formula  space group  case  functional  remark  ΔE relative to the P-3m1 ordered structure (25% unlike pairs) [meV atom⁻¹]
RbAg2TlSe2  No. 51  -  mBEEF  doubtful: it includes the strain energy of another functional's geometry  9.538
NbSeS  No. 156  -  MS0  doubtful: it includes the strain energy of another functional's geometry  -0.945
Zr2PdAuGa2  P3m1  P3m1 order with 25% unlike pairs  r²SCAN  doubtful: it includes the strain energy of another functional's geometry  -1.816